Simulation summary

## Ge₃Si (P-3m1, No. 164), +2% biaxial strain parallel to (11-20)
LDA results
average volume per atom: 22 A^3/atom

## Ti₃MoN₂ (Imm2, No. 44), -1% biaxial strain parallel to (001)
PBE results
average volume per atom: 12 A^3/atom